DFT results

Calculations on Zn2Pd3Mn (P4/mmm) with DFT-r2SCAN yield a DOS at E_F of 0.21 per eV per atom.
With DFT-r2SCAN, we obtain for AlAgBa (C2/m) a bulk resistivity times mean free path along the axis where the product is largest of 35.3 ×10⁻¹⁶ Ω m².
Calculations on Ta6ErCsBr18 (P-31c) with r2SCAN+rVV10 yield an occupation n_5p per Cs atom of 6.0, a mean energy of the filled cesium 5p states measured from the valence band edge of -9.14 eV, an occupation n_5d per Er atom of 1.7, an occupation n_5d per Ta atom of 3.8, a mean energy of the filled tantalum 5d states measured from the valence band edge of -3.16 eV and an occupation n_4p per Br atom of 5.3.
Calculations on Aurivillius-phase barium bismuth tantalate (I4/mmm) with r2SCAN+SOC yield a valence-band spin-splitting energy of 0.00 meV, a k-linear spin-splitting coefficient of the valence band of 0.00 eV Å, a CB spin splitting of 0.00 meV and a conduction-band spin-splitting constant α of 0.00 eV Å.